Simulation summary

With r²SCAN, we obtain for Li on Ga's site next to Sn on Ga's site in wurtzite GaN (space group P63mc) a binding energy E_b (Li_Ga⁰ + Sn_Ga⁺ → (Li_Ga–Sn_Ga)⁺, > 0 is attractive) of 0.26 eV, a binding energy E_b (Li_Ga⁻ + Sn_Ga⁺ → (Li_Ga–Sn_Ga)⁰, > 0 is attractive) of 0.64 eV and a binding energy E_b (Li_Ga²⁻ + Sn_Ga⁺ → (Li_Ga–Sn_Ga)⁻, > 0 is attractive) of 0.98 eV.